Simulation summary

According to PBE, MgZn3O4 (Amm2) (+1.5% uniaxial strain along [001]) has a volume of 13.0 Å³/atom.